the gas-phase reaction Ga(NEtMe)3 + HF → GaF(NEtMe)2 + HNEtMe was studied in transition-state theory on ωB97M(2)//PBE0-D3(BJ) (remark: not checked against measurements; the reactants first form a complex; the barrier from the reactants' complex may be much higher), where its common logarithm of the pseudo-unimolecular rate constant in s⁻¹ at 300 °C with the co-reactant at 100 Pa equals 6.2 and its common logarithm of the pseudo-unimolecular rate constant in s⁻¹ at 400 °C with the co-reactant at 100 Pa equals 5.5.
the gas-phase reaction GeBr4 + H2O → GeBr3(OH) + HBr was studied in transition-state theory on r²SCAN-D4//PBE0-D3(BJ) (remark: not checked against measurements; the barrier from the reactants' complex may be much higher), where its common logarithm of the pseudo-unimolecular rate constant in s⁻¹ at 200 °C with the co-reactant at 100 Pa equals -6.4, its common logarithm of the pseudo-unimolecular rate constant in s⁻¹ at 300 °C with the co-reactant at 100 Pa equals -4.8 and its common logarithm of the pseudo-unimolecular rate constant in s⁻¹ at 400 °C with the co-reactant at 100 Pa equals -3.6.
Within transition-state theory on ωB97M(2)//PBE0-D3(BJ), the gas-phase reaction Cr(acac)3 + NH3 → Cr(NH2)(acac)2 + Hacac (acac: acetylacetonato) (remark: not checked against measurements; the saddle lies below the separated products; the barrier from the reactants' complex may be much higher) is found to have a common logarithm of the pseudo-unimolecular rate constant in s⁻¹ at 200 °C with the co-reactant at 100 Pa of -11.8, a common logarithm of the pseudo-unimolecular rate constant in s⁻¹ at 300 °C with the co-reactant at 100 Pa of -9.2 and a common logarithm of the pseudo-unimolecular rate constant in s⁻¹ at 400 °C with the co-reactant at 100 Pa of -7.3.
the gas-phase reaction AlHMe2 + H2O → AlMe2(OH) + H2 was studied in transition-state theory on PBE0-D3(BJ) (remark: not checked against measurements; the reactants first form a complex; the barrier from the reactants' complex may be much higher), where its common logarithm of the pseudo-unimolecular rate constant in s⁻¹ at 200 °C with the co-reactant at 100 Pa equals 6.0, its common logarithm of the pseudo-unimolecular rate constant in s⁻¹ at 300 °C with the co-reactant at 100 Pa equals 5.4 and its common logarithm of the pseudo-unimolecular rate constant in s⁻¹ at 400 °C with the co-reactant at 100 Pa equals 5.0.
Within transition-state theory on ωB97M(2)//PBE0-D3(BJ), the gas-phase reaction RuCpEt(CO)2 + NH3 → RuCp(NH2)(CO)2 + C2H6 (remark: not checked against measurements; the barrier from the reactants' complex may be much higher) is found to have a common logarithm of the pseudo-unimolecular rate constant in s⁻¹ at 200 °C with the co-reactant at 100 Pa of -25.7, a common logarithm of the pseudo-unimolecular rate constant in s⁻¹ at 300 °C with the co-reactant at 100 Pa of -20.7 and a common logarithm of the pseudo-unimolecular rate constant in s⁻¹ at 400 °C with the co-reactant at 100 Pa of -17.2.
the gas-phase reaction Ga(NEt2)3 + HF → GaF(NEt2)2 + HNEt2 was studied in transition-state theory on r²SCAN-D4//PBE0-D3(BJ) (remark: not checked against measurements; the reactants first form a complex; the barrier from the reactants' complex may be much higher), where its common logarithm of the pseudo-unimolecular rate constant in s⁻¹ at 400 °C with the co-reactant at 100 Pa equals 6.7.
Within transition-state theory on ωB97M-V//PBE0-D3(BJ), the gas-phase reaction AlCl3 + HF → AlFCl2 + HCl (remark: not checked against measurements; the saddle lies below the separated products; the reactants first form a complex; the barrier from the reactants' complex may be much higher) is found to have a common logarithm of the pseudo-unimolecular rate constant in s⁻¹ at 300 °C with the co-reactant at 100 Pa of 6.7 and a common logarithm of the pseudo-unimolecular rate constant in s⁻¹ at 400 °C with the co-reactant at 100 Pa of 6.2.
Within transition-state theory on r²SCAN-D4//PBE0-D3(BJ), the gas-phase reaction Sr(dmap)2 + H2O → Sr(OH)(dmap) + Hdmap (dmap: 1-dimethylamino-2-propoxo) (remark: not checked against measurements; the saddle lies below the separated products; the reactants first form a complex; the barrier from the reactants' complex may be much higher) is found to have a common logarithm of the pseudo-unimolecular rate constant in s⁻¹ at 200 °C with the co-reactant at 100 Pa of 5.1, a common logarithm of the pseudo-unimolecular rate constant in s⁻¹ at 300 °C with the co-reactant at 100 Pa of 6.0 and a common logarithm of the pseudo-unimolecular rate constant in s⁻¹ at 400 °C with the co-reactant at 100 Pa of 6.6.